Computed values

PBEsol predicts that monoclinic InGaSb$_2$ (indium gallium antimonide) [Cm] (+1.2% biaxial strain in the (100) plane) has a unit-cell parameter a of 23.06 angstrom, a length of lattice vector b of 4.518 angstrom, a length of lattice vector c of 7.842 angstrom, a density of 5.546 g cm⁻³, a mean nearest-neighbour distance of 2.707 angstrom and a distance from indium to the closest atom in its first coordination shell of 2.802 angstrom.
r2SCAN predicts that orthorhombic ZnSnO$_2$ (zinc tin oxide) [Imma] (at 2 GPa) has a unit-cell parameter a of 5.417 angstrom, a length of lattice vector b of 5.516 angstrom, a length of lattice vector c of 8.587 angstrom, a density of 5.594 g cm⁻³, a mean nearest-neighbour distance of 2.050 angstrom and a distance from tin to the closest atom in its first coordination shell of 2.202 angstrom.
r2SCAN gives LaCuGa2 [Cmmm] (at 9 GPa) a unit-cell parameter a of 4.153 angstrom, a length of lattice vector b of 17.34 angstrom, a length of lattice vector c of 4.140 angstrom, a density of 7.618 g cm⁻³, a mean nearest-neighbour distance of 2.593 angstrom and a Cu-site bond length averaged over the 6 nearest neighbours of 2.474 angstrom.
rVV10 predicts that ReSe8W3 [P-6m2] (pressurized to 1.5 GPa) has a unit-cell parameter a of 3.340 angstrom, a length of lattice vector c of 25.72 angstrom, a density of 9.152 g cm⁻³, a mean nearest-neighbour distance of 2.564 angstrom and a Se-site bond length averaged over the 3 nearest neighbours of 2.564 angstrom.